Relaxed structures from a DFT study of interstitial Cl at the ⟨100⟩ edge dislocation in W (Im-3m)

They can include metastable forms and reference structures, such as a clean host or a free molecule. Learned potentials proposed many of the starting structures, and made any amorphous part.

The host after the guest has left (W588), relaxed in PBEsol with the first 384 atoms held:
588
Lattice="33.445 0 0 0.0809 31.2054 2.2307 0 0 8.9226" pbc="T T T"
W 2.45 0.112 2.232
W 15.821 0.064 2.232
W 5.795 0.27 2.232
W 12.425 0.322 2.232
W 9.115 0.389 2.233
W 30.802 2.045 2.232
W 17.658 2.068 2.232
W 0.664 2.185 2.232
W 3.999 2.333 2.232
W 14.274 2.309 2.232
W 7.396 2.539 2.232
W 10.779 2.627 2.232
W 22.636 4.068 2.231
W 25.859 4.076 2.231
W 19.402 4.161 2.232
W 29.096 4.163 2.231
W 16.137 4.323 2.232
W 32.348 4.284 2.231
W 2.171 4.414 2.232
W 12.809 4.541 2.233
W 5.481 4.56 2.232
W 8.957 4.834 2.232
W 21.084 6.326 2.231
W 24.266 6.288 2.231
W 27.449 6.329 2.231
W 17.896 6.437 2.232
W 30.641 6.422 2.231
W 0.392 6.541 2.232
W 14.69 6.59 2.232
W 3.595 6.667 2.232
W 11.393 6.681 2.233
W 6.807 6.814 2.232
W 22.718 8.534 2.231
W 25.854 8.534 2.232
W 19.59 8.608 2.232
W 28.993 8.598 2.231
W 16.487 8.743 2.232
W 32.126 8.707 2.232
W 1.792 8.837 2.232
W 13.454 8.913 2.232
W 4.85 8.987 2.232
W 7.802 9.185 2.233
W 10.563 9.183 2.232
W 21.205 10.814 2.231
W 24.3 10.77 2.231
W 27.401 10.803 2.231
W 18.135 10.932 2.232
W 30.495 10.9 2.231
W 0.12 11.032 2.232
W 15.109 11.109 2.232
W 3.159 11.185 2.232
W 12.132 11.34 2.232
W 6.156 11.366 2.233
W 9.147 11.52 2.232
W 22.769 13.034 2.231
W 25.846 13.027 2.231
W 19.71 13.134 2.232
W 28.918 13.105 2.231
W 31.969 13.237 2.232
W 16.683 13.304 2.232
W 1.557 13.392 2.232
W 13.679 13.516 2.232
W 4.576 13.559 2.232
W 7.603 13.698 2.233
W 10.657 13.694 2.232
W 33.437 15.603 2.232
W 15.21 15.702 2.232
W 3.022 15.76 2.233
W 6.063 15.893 2.233
W 9.124 15.944 2.233
W 12.184 15.875 2.233
W 1.46 17.969 2.232
W 4.512 18.101 2.233
W 13.72 18.072 2.232
W 7.584 18.179 2.233
W 10.661 18.172 2.233
W 2.935 20.306 2.233
W 6.028 20.403 2.233
W 9.13 20.437 2.233
W 12.224 20.392 2.233
W 4.436 22.608 2.233
W 7.576 22.673 2.232
W 10.712 22.672 2.233
W 2.789 24.784 2.233
W 5.981 24.877 2.233
W 9.164 24.918 2.233
W 12.345 24.88 2.233
W 4.334 27.044 2.233
W 7.571 27.131 2.233
W 10.794 27.138 2.233
W 2.628 29.161 2.232
W 5.926 29.295 2.233
W 12.462 29.318 2.232
W 9.198 29.371 2.233
W 0.782 0.036 4.463
W 4.119 0.189 4.463
W 14.101 0.205 4.463
W 7.46 0.346 4.463
W 10.766 0.388 4.463
W 32.454 2.115 4.462
W 15.971 2.182 4.463
W 2.324 2.257 4.463
W 5.684 2.424 4.463
W 12.457 2.529 4.462
W 9.075 2.605 4.463
W 21.022 4.102 4.462
W 24.245 4.059 4.462
W 27.475 4.113 4.462
W 17.77 4.238 4.462
W 30.719 4.221 4.462
W 0.532 4.348 4.462
W 14.488 4.428 4.463
W 3.808 4.481 4.462
W 7.179 4.674 4.463
W 10.594 4.912 4.462
W 22.674 6.297 4.462
W 25.855 6.3 4.462
W 19.489 6.374 4.462
W 29.042 6.37 4.462
W 16.29 6.512 4.463
W 32.237 6.48 4.462
W 1.988 6.603 4.462
W 5.187 6.731 4.463
W 13.061 6.655 4.463
W 8.479 6.904 4.462
W 24.284 8.525 4.462
W 21.151 8.563 4.462
W 27.423 8.559 4.462
W 30.56 8.65 4.462
W 18.032 8.67 4.462
W 0.24 8.77 4.463
W 14.951 8.826 4.463
W 3.329 8.908 4.463
W 11.968 9.009 4.462
W 6.335 9.067 4.464
W 9.197 9.36 4.463
W 22.75 10.782 4.462
W 25.85 10.777 4.462
W 28.95 10.845 4.462
W 19.666 10.865 4.462
W 16.614 11.014 4.463
W 32.033 10.962 4.462
W 1.644 11.107 4.463
W 13.614 11.212 4.463
W 4.661 11.273 4.463
W 7.637 11.475 4.463
W 10.658 11.481 4.463
W 24.307 13.019 4.462
W 21.236 13.073 4.462
W 27.384 13.057 4.462
W 18.192 13.211 4.462
W 30.446 13.166 4.462
W 0.043 13.313 4.463
W 15.179 13.408 4.463
W 3.068 13.475 4.463
W 6.085 13.639 4.463
W 12.176 13.619 4.463
W 9.13 13.722 4.463
W 31.923 15.524 4.463
W 16.715 15.603 4.463
W 1.507 15.683 4.463
W 4.54 15.831 4.463
W 13.7 15.797 4.463
W 7.59 15.933 4.464
W 10.656 15.926 4.463
W 33.387 17.894 4.463
W 2.984 18.04 4.463
W 12.194 18.133 4.463
W 6.046 18.15 4.464
W 9.123 18.187 4.464
W 1.396 20.244 4.463
W 13.764 20.341 4.463
W 4.48 20.361 4.463
W 7.579 20.429 4.463
W 10.68 20.424 4.464
W 2.869 22.557 4.463
W 6.007 22.647 4.463
W 12.279 22.643 4.463
W 9.146 22.681 4.463
W 4.387 24.836 4.464
W 7.574 24.906 4.463
W 10.756 24.91 4.463
W 2.711 26.986 4.463
W 5.955 27.093 4.463
W 9.185 27.148 4.463
W 12.408 27.104 4.463
W 0.975 29.091 4.463
W 4.28 29.231 4.463
W 14.113 29.237 4.463
W 7.566 29.345 4.463
W 10.829 29.363 4.463
W 32.647 31.17 4.463
W 2.45 0.112 6.693
W 15.821 0.064 6.694
W 5.795 0.27 6.694
W 12.425 0.322 6.694
W 9.115 0.389 6.694
W 30.802 2.045 6.693
W 17.658 2.068 6.693
W 0.664 2.185 6.693
W 3.999 2.333 6.693
W 14.274 2.309 6.694
W 7.396 2.539 6.694
W 10.779 2.627 6.694
W 22.636 4.068 6.693
W 25.859 4.076 6.693
W 19.402 4.161 6.693
W 29.096 4.163 6.693
W 16.137 4.323 6.693
W 32.348 4.284 6.693
W 2.171 4.414 6.693
W 12.809 4.541 6.694
W 5.481 4.56 6.694
W 8.957 4.834 6.694
W 21.084 6.326 6.693
W 24.266 6.288 6.693
W 27.449 6.329 6.693
W 17.896 6.437 6.693
W 30.641 6.422 6.693
W 0.392 6.541 6.693
W 14.69 6.59 6.693
W 3.595 6.667 6.693
W 11.393 6.681 6.694
W 6.807 6.814 6.693
W 22.718 8.534 6.693
W 25.854 8.534 6.693
W 19.59 8.608 6.693
W 28.993 8.598 6.693
W 16.487 8.743 6.693
W 32.126 8.707 6.693
W 1.792 8.837 6.693
W 13.454 8.913 6.693
W 4.85 8.987 6.694
W 7.802 9.185 6.694
W 10.563 9.183 6.694
W 21.205 10.814 6.693
W 24.3 10.77 6.692
W 27.401 10.803 6.693
W 18.135 10.932 6.693
W 30.495 10.9 6.693
W 0.12 11.032 6.693
W 15.109 11.109 6.693
W 3.159 11.185 6.693
W 12.132 11.34 6.693
W 6.156 11.366 6.694
W 9.147 11.52 6.694
W 22.769 13.034 6.693
W 25.846 13.027 6.693
W 19.71 13.134 6.693
W 28.918 13.105 6.693
W 31.969 13.237 6.693
W 16.683 13.304 6.693
W 1.557 13.392 6.693
W 13.679 13.516 6.694
W 4.576 13.559 6.694
W 7.603 13.698 6.694
W 10.657 13.694 6.694
W 33.437 15.603 6.694
W 15.21 15.702 6.693
W 3.022 15.76 6.694
W 6.063 15.893 6.694
W 9.124 15.944 6.694
W 12.184 15.875 6.694
W 1.46 17.969 6.694
W 4.512 18.101 6.694
W 13.72 18.072 6.694
W 7.584 18.179 6.694
W 10.661 18.172 6.694
W 2.935 20.306 6.694
W 6.028 20.403 6.694
W 9.13 20.437 6.694
W 12.224 20.392 6.694
W 4.436 22.608 6.694
W 7.576 22.673 6.694
W 10.712 22.672 6.694
W 2.789 24.784 6.694
W 5.981 24.877 6.694
W 9.164 24.918 6.694
W 12.345 24.88 6.694
W 4.334 27.044 6.694
W 7.571 27.131 6.694
W 10.794 27.138 6.694
W 2.628 29.161 6.694
W 5.926 29.295 6.694
W 12.462 29.318 6.694
W 9.198 29.371 6.694
W 0.782 0.036 8.924
W 4.119 0.189 8.924
W 14.101 0.205 8.925
W 7.46 0.346 8.925
W 10.766 0.388 8.925
W 32.454 2.115 8.924
W 15.971 2.182 8.924
W 2.324 2.257 8.924
W 5.684 2.424 8.925
W 12.457 2.529 8.924
W 9.075 2.605 8.925
W 21.022 4.102 8.924
W 24.245 4.059 8.924
W 27.475 4.113 8.924
W 17.77 4.238 8.924
W 30.719 4.221 8.924
W 0.532 4.348 8.924
W 14.488 4.428 8.925
W 3.808 4.481 8.924
W 7.179 4.674 8.924
W 10.594 4.912 8.924
W 22.674 6.297 8.924
W 25.855 6.3 8.924
W 19.489 6.374 8.924
W 29.042 6.37 8.923
W 16.29 6.512 8.924
W 32.237 6.48 8.924
W 1.988 6.603 8.924
W 5.187 6.731 8.925
W 13.061 6.655 8.925
W 8.479 6.904 8.924
W 24.284 8.525 8.924
W 21.151 8.563 8.924
W 27.423 8.559 8.924
W 30.56 8.65 8.924
W 18.032 8.67 8.924
W 0.24 8.77 8.924
W 14.951 8.826 8.924
W 3.329 8.908 8.924
W 11.968 9.009 8.924
W 6.335 9.067 8.925
W 9.196 9.36 8.925
W 22.75 10.782 8.924
W 25.85 10.777 8.924
W 28.95 10.845 8.924
W 19.666 10.865 8.924
W 16.614 11.014 8.925
W 32.033 10.962 8.924
W 1.644 11.107 8.925
W 13.614 11.212 8.924
W 4.661 11.273 8.925
W 7.637 11.475 8.925
W 10.658 11.481 8.925
W 24.307 13.019 8.924
W 21.236 13.073 8.924
W 27.384 13.057 8.924
W 18.192 13.211 8.924
W 30.446 13.166 8.924
W 0.043 13.313 8.925
W 15.179 13.408 8.924
W 3.068 13.475 8.924
W 6.085 13.639 8.925
W 12.176 13.619 8.925
W 9.13 13.722 8.925
W 31.923 15.524 8.924
W 16.715 15.603 8.924
W 1.507 15.683 8.924
W 4.54 15.831 8.924
W 13.7 15.797 8.924
W 7.59 15.933 8.924
W 10.656 15.926 8.924
W 33.387 17.894 8.923
W 2.984 18.04 8.924
W 12.194 18.133 8.924
W 6.046 18.15 8.924
W 9.123 18.187 8.924
W 1.396 20.244 8.924
W 13.764 20.341 8.924
W 4.48 20.361 8.924
W 7.579 20.429 8.924
W 10.68 20.424 8.924
W 2.869 22.557 8.924
W 6.007 22.647 8.924
W 12.279 22.643 8.924
W 9.146 22.681 8.924
W 4.387 24.836 8.924
W 7.574 24.906 8.924
W 10.756 24.91 8.924
W 2.711 26.986 8.924
W 5.955 27.093 8.924
W 9.185 27.148 8.924
W 12.408 27.104 8.924
W 0.975 29.091 8.924
W 4.28 29.231 8.924
W 14.113 29.237 8.924
W 7.566 29.345 8.924
W 10.829 29.363 8.924
W 32.647 31.17 8.924
W 24.238 1.836 2.231
W 20.967 1.904 2.232
W 27.504 1.9 2.232
W 21.249 15.338 2.232
W 24.306 15.263 2.232
W 27.368 15.312 2.232
W 30.409 15.445 2.232
W 18.223 15.507 2.232
W 22.779 17.526 2.233
W 25.83 17.507 2.232
W 28.859 17.641 2.232
W 19.76 17.699 2.232
W 31.875 17.813 2.232
W 16.752 17.904 2.232
W 24.302 19.716 2.233
W 27.291 19.832 2.232
W 21.318 19.88 2.233
W 30.283 20.017 2.232
W 18.33 20.099 2.233
W 33.313 20.175 2.232
W 15.297 20.274 2.232
W 25.669 22.047 2.233
W 22.936 22.079 2.233
W 28.6 22.22 2.232
W 20.001 22.287 2.233
W 31.645 22.369 2.233
W 1.305 22.501 2.232
W 16.949 22.461 2.233
W 13.842 22.598 2.232
W 26.637 24.421 2.232
W 21.947 24.462 2.231
W 29.852 24.538 2.232
W 18.726 24.615 2.233
W 33.04 24.669 2.232
W 15.533 24.77 2.233
W 24.298 26.472 2.231
W 27.947 26.641 2.232
W 20.623 26.687 2.232
W 31.254 26.794 2.232
W 1.08 26.925 2.232
W 17.303 26.886 2.232
W 14.03 27.045 2.232
W 22.572 28.678 2.232
W 26.027 28.665 2.232
W 19.152 28.916 2.232
W 29.418 28.861 2.232
W 32.759 29.022 2.232
W 15.773 29.138 2.232
W 24.308 30.82 2.231
W 20.983 30.926 2.231
W 27.623 30.91 2.232
W 17.6 31.15 2.232
W 30.969 31.09 2.232
W 24.295 24.363 3.793
W 22.606 1.852 4.462
W 25.865 1.853 4.462
W 19.313 1.981 4.462
W 29.146 1.966 4.462
W 22.774 15.284 4.462
W 25.84 15.271 4.462
W 19.733 15.414 4.462
W 28.891 15.37 4.462
W 24.304 17.488 4.46
W 21.263 17.598 4.464
W 27.35 17.56 4.463
W 30.367 17.727 4.462
W 18.257 17.802 4.462
W 15.24 17.996 4.463
W 22.795 19.749 4.46
W 25.811 19.721 4.458
W 28.782 19.928 4.461
W 19.83 19.996 4.462
W 31.792 20.099 4.463
W 16.82 20.192 4.463
W 24.307 21.877 4.499
W 27.113 22.134 4.46
W 21.496 22.194 4.464
W 30.111 22.293 4.463
W 18.488 22.374 4.464
W 33.192 22.439 4.463
W 15.4 22.536 4.463
W 20.342 24.523 4.471
W 28.239 24.463 4.471
W 31.436 24.603 4.462
W 1.191 24.729 4.464
W 17.138 24.694 4.463
W 13.94 24.832 4.463
W 26.117 26.435 4.46
W 22.473 26.459 4.461
W 29.601 26.713 4.466
W 18.963 26.782 4.465
W 32.889 26.86 4.463
W 15.664 26.969 4.463
W 24.301 28.578 4.462
W 27.691 28.727 4.469
W 20.901 28.756 4.469
W 31.09 28.946 4.465
W 17.461 29.028 4.465
W 22.657 30.847 4.468
W 25.96 30.84 4.468
W 19.308 31.027 4.463
W 29.29 30.997 4.464
W 24.238 1.836 6.692
W 20.966 1.904 6.692
W 27.504 1.901 6.692
W 21.248 15.334 6.693
W 24.306 15.263 6.693
W 27.369 15.308 6.693
W 30.41 15.444 6.693
W 18.222 15.506 6.694
W 22.777 17.517 6.694
W 25.832 17.498 6.693
W 28.862 17.637 6.693
W 19.757 17.695 6.694
W 31.876 17.812 6.693
W 16.751 17.903 6.693
W 24.301 19.67 6.694
W 27.297 19.813 6.694
W 21.315 19.869 6.695
W 30.282 20.015 6.694
W 18.332 20.097 6.694
W 33.313 20.175 6.693
W 15.297 20.274 6.694
W 25.709 21.947 6.694
W 22.909 22.006 6.695
W 28.605 22.212 6.694
W 19.999 22.283 6.694
W 31.646 22.37 6.694
W 1.305 22.501 6.694
W 16.949 22.461 6.694
W 13.842 22.597 6.694
W 26.567 24.4 6.695
W 22.01 24.451 6.694
W 29.838 24.534 6.694
W 18.739 24.611 6.694
W 33.038 24.668 6.694
W 15.535 24.769 6.694
W 24.302 26.285 6.695
W 27.919 26.601 6.693
W 20.645 26.654 6.693
W 31.253 26.79 6.694
W 1.08 26.925 6.693
W 17.303 26.882 6.693
W 14.029 27.045 6.694
W 22.619 28.624 6.693
W 25.979 28.61 6.693
W 29.402 28.849 6.694
W 19.166 28.905 6.693
W 32.758 29.02 6.693
W 15.774 29.138 6.693
W 24.308 30.813 6.693
W 20.992 30.921 6.693
W 27.615 30.904 6.693
W 17.604 31.147 6.693
W 30.966 31.087 6.693
W 22.604 1.852 8.923
W 25.867 1.852 8.923
W 19.312 1.983 8.923
W 29.146 1.968 8.924
W 22.774 15.284 8.925
W 25.84 15.271 8.924
W 19.733 15.414 8.924
W 28.892 15.37 8.924
W 24.304 17.488 8.927
W 21.263 17.597 8.923
W 27.35 17.56 8.923
W 30.367 17.727 8.925
W 18.256 17.802 8.925
W 15.24 17.996 8.924
W 22.795 19.748 8.929
W 25.811 19.72 8.93
W 28.783 19.928 8.926
W 19.83 19.996 8.926
W 31.792 20.099 8.924
W 16.82 20.192 8.924
W 24.307 21.873 8.891
W 27.114 22.134 8.927
W 21.496 22.194 8.926
W 30.111 22.293 8.925
W 18.487 22.374 8.925
W 33.192 22.439 8.924
W 15.4 22.536 8.925
W 20.339 24.523 8.918
W 28.24 24.463 8.914
W 31.436 24.603 8.925
W 1.191 24.729 8.924
W 17.138 24.695 8.925
W 13.94 24.833 8.924
W 26.118 26.437 8.927
W 22.471 26.46 8.926
W 29.601 26.713 8.921
W 18.963 26.782 8.922
W 32.889 26.86 8.924
W 15.664 26.969 8.924
W 24.3 28.579 8.924
W 27.691 28.727 8.917
W 20.9 28.758 8.917
W 31.09 28.946 8.921
W 17.461 29.028 8.921
W 22.656 30.848 8.918
W 25.96 30.84 8.918
W 19.308 31.028 8.922
W 29.29 30.997 8.922
W 24.296 24.363 9.589

The defect in the perfect supercell (ClW252), relaxed in PBEsol with the first 40 atoms held:
253
Lattice="22.0824 0 0 11.0412 20.0759 0 0 0 8.9226" pbc="T T T"
W 9.464 0 0
W 9.464 4.461 0
W 7.887 6.692 0
W 11.041 6.692 0
W 6.309 8.923 0
W 9.464 8.923 0
W 12.619 8.923 0
W 17.35 11.153 0
W 23.66 11.153 0
W 18.928 13.384 0
W 22.082 13.384 0
W 20.505 15.615 0
W 9.464 2.231 2.231
W 9.464 6.692 2.231
W 7.887 8.923 2.231
W 11.041 8.923 2.231
W 15.773 11.153 2.231
W 25.237 11.153 2.231
W 20.505 13.384 2.231
W 20.505 17.845 2.231
W 9.464 0 4.461
W 9.464 4.461 4.461
W 7.887 6.692 4.461
W 11.041 6.692 4.461
W 6.309 8.923 4.461
W 9.464 8.923 4.461
W 12.619 8.923 4.461
W 17.35 11.153 4.461
W 23.66 11.153 4.461
W 18.928 13.384 4.461
W 22.082 13.384 4.461
W 20.505 15.615 4.461
W 9.464 2.231 6.692
W 9.464 6.692 6.692
W 7.887 8.923 6.692
W 11.041 8.923 6.692
W 15.773 11.153 6.692
W 25.237 11.153 6.692
W 20.505 13.384 6.692
W 20.505 17.845 6.692
W 12.593 -0.001 0.002
W 11.036 2.235 0.002
W 14.176 2.24 0.005
W 1.62 2.276 0.006
W 17.317 2.27 0.017
W 3.177 4.482 0.004
W 6.319 4.468 0
W 12.613 4.468 0.003
W 15.76 4.476 0.009
W 18.887 4.545 0.02
W 22.14 4.565 0.016
W 4.744 6.699 0.002
W 14.19 6.698 0.003
W 17.333 6.717 0.008
W 20.507 6.728 0.013
W 23.685 6.728 0.005
W 15.77 8.93 0.003
W 18.925 8.937 0.007
W 22.085 8.938 0.006
W 25.244 8.93 0.002
W 20.504 11.159 0.003
W 22.074 17.841 0
W 11.355 20.017 0.039
W 26.715 20.069 0.004
W 29.551 19.936 0.108
W 20.557 2.587 0.157
W 1.664 -0.002 2.243
W 4.763 -0.001 2.23
W 7.894 0 2.23
W 11.034 0 2.233
W 14.163 -0.002 2.24
W 20.505 0.005 2.197
W 3.188 2.245 2.234
W 6.322 2.235 2.23
W 12.607 2.236 2.235
W 15.741 2.244 2.243
W 4.746 4.473 2.234
W 7.891 4.464 2.231
W 11.038 4.465 2.232
W 14.186 4.472 2.237
W 23.68 4.488 2.248
W 6.316 6.697 2.232
W 12.615 6.696 2.234
W 15.765 6.701 2.24
W 18.922 6.713 2.247
W 22.091 6.714 2.245
W 25.249 6.706 2.239
W 14.194 8.925 2.233
W 17.347 8.93 2.237
W 20.504 8.933 2.24
W 23.664 8.935 2.238
W 26.818 8.926 2.232
W 6.311 11.15 2.227
W 9.465 11.15 2.225
W 12.618 11.15 2.225
W 18.927 11.157 2.233
W 22.081 11.157 2.233
W 7.885 13.375 2.222
W 11.043 13.377 2.22
W 14.199 13.377 2.226
W 17.352 13.381 2.228
W 23.655 13.379 2.23
W 26.809 13.372 2.228
W 9.464 15.603 2.205
W 12.629 15.6 2.217
W 15.786 15.604 2.225
W 18.932 15.611 2.23
W 22.077 15.61 2.231
W 25.22 15.598 2.23
W 28.378 15.591 2.223
W 11.055 17.835 2.198
W 14.229 17.827 2.222
W 17.364 17.84 2.227
W 23.642 17.838 2.232
W 26.77 17.82 2.236
W 29.947 17.821 2.214
W 18.89 2.239 2.252
W 22.131 2.257 2.261
W 17.339 4.48 2.252
W 20.506 4.521 2.29
W 28.288 20.069 2.291
W 9.464 13.378 4.449
W 11.049 15.6 4.439
W 29.961 15.598 4.445
W 12.642 17.826 4.436
W 28.367 17.82 4.448
W 31.546 17.791 4.385
W 11.092 20.062 4.357
W 29.927 20.056 4.384
W 3.19 -0.002 4.458
W 6.325 0 4.459
W 12.601 -0.001 4.464
W 1.6 2.239 4.468
W 4.75 2.236 4.462
W 7.892 2.232 4.461
W 11.037 2.233 4.463
W 14.181 2.237 4.469
W 17.338 2.237 4.479
W 20.509 2.24 4.457
W 3.167 4.469 4.468
W 6.317 4.466 4.463
W 12.614 4.466 4.465
W 15.768 4.466 4.475
W 18.928 4.465 4.481
W 22.088 4.471 4.479
W 4.739 6.698 4.464
W 14.193 6.696 4.466
W 17.348 6.699 4.473
W 20.506 6.708 4.482
W 23.665 6.703 4.469
W 15.771 8.926 4.465
W 18.927 8.931 4.467
W 22.083 8.932 4.467
W 25.24 8.928 4.464
W 7.888 11.15 4.457
W 11.042 11.15 4.456
W 26.815 11.15 4.46
W 14.196 11.151 4.459
W 20.504 11.157 4.465
W 12.622 13.375 4.452
W 15.777 13.378 4.457
W 25.232 13.375 4.459
W 28.388 13.373 4.455
W 14.208 15.602 4.451
W 17.358 15.608 4.458
W 23.65 15.606 4.46
W 26.8 15.599 4.457
W 15.793 17.837 4.454
W 18.933 17.843 4.46
W 22.075 17.843 4.462
W 25.213 17.833 4.461
W 26.773 20.072 4.479
W 31.586 19.916 6.334
W 12.659 20.063 6.647
W 4.753 -0.002 6.684
W 7.893 -0.001 6.69
W 11.036 0 6.693
W 3.177 2.237 6.693
W 6.321 2.235 6.692
W 12.608 2.234 6.697
W 15.755 2.232 6.704
W 18.915 2.228 6.698
W 22.114 2.239 6.686
W 4.744 4.47 6.694
W 7.891 4.465 6.691
W 11.039 4.465 6.692
W 14.19 4.468 6.697
W 17.348 4.465 6.7
W 20.511 4.478 6.701
W 23.674 4.473 6.693
W 6.314 6.696 6.692
W 12.616 6.695 6.693
W 15.768 6.698 6.697
W 18.924 6.706 6.699
W 22.09 6.711 6.698
W 25.247 6.702 6.694
W 14.194 8.925 6.692
W 17.349 8.928 6.694
W 20.505 8.933 6.699
W 23.663 8.932 6.694
W 26.818 8.926 6.692
W 6.311 11.15 6.688
W 9.465 11.151 6.687
W 12.619 11.151 6.688
W 18.927 11.157 6.693
W 22.081 11.157 6.693
W 7.885 13.375 6.683
W 11.043 13.377 6.681
W 14.199 13.374 6.684
W 17.353 13.38 6.69
W 23.654 13.379 6.691
W 26.809 13.37 6.685
W 9.463 15.604 6.668
W 12.632 15.594 6.675
W 15.785 15.604 6.684
W 18.931 15.611 6.69
W 22.076 15.61 6.691
W 25.221 15.6 6.686
W 28.377 15.591 6.68
W 11.083 17.801 6.663
W 14.224 17.831 6.677
W 17.363 17.84 6.687
W 23.644 17.838 6.691
W 26.78 17.826 6.683
W 29.93 17.809 6.673
W 25.212 20.073 6.691
W 28.351 20.055 6.655
Cl 20.411 0.567 8.357
W 3.229 -0.001 8.913
W 6.33 0 8.918
W 4.752 2.239 8.921
W 7.892 2.234 8.921
W 7.888 11.149 8.918
W 11.042 11.149 8.917
W 14.195 11.151 8.921
W 26.816 11.151 8.922
W 9.465 13.378 8.911
W 12.62 13.376 8.913
W 15.778 13.377 8.919
W 25.23 13.373 8.921
W 28.39 13.371 8.915
W 11.043 15.606 8.906
W 14.214 15.589 8.912
W 17.359 15.608 8.919
W 23.645 15.605 8.921
W 26.785 15.573 8.915
W 29.97 15.597 8.909
W 28.3 17.745 8.915
W 12.682 17.786 8.905
W 15.797 17.834 8.915
W 18.934 17.842 8.921
W 25.207 17.827 8.921
W 31.539 17.825 8.891
